Computed values

rev-vdW-DF2 gives Au2Y (#139) (at the lattice parameters of HfAu2) a density of states within about 0.2 eV of the Fermi level of 0.327 states/eV per atom and a mean Fermi velocity of 6.970 10⁵ m/s.
DFT (r2SCAN) gives Sn2Rh3Sr (#183) a density of 8.589 g/cm³, a mean distance to the nearest neighbour of 2.746 Å, a lattice constant a of 5.931 Å, a lattice constant c of 4.022 Å and a mean distance from the Sr site to its 6 nearest neighbours of 3.311 Å.